PET-OMat-S (machine-learned potential) run on SrAgZnGe2 (space group I-4m2) (remark: without LO-TO splitting) finished: top zone-centre optical mode = 219 1/cm
PBEsol run on rhombohedral ordered Ge₀.₃₇₅Si₀.₆₂₅ (space group R3m), -0.8% [0001] uniaxial strain (remark: without LO-TO splitting) finished: top zone-centre optical mode = 488 1/cm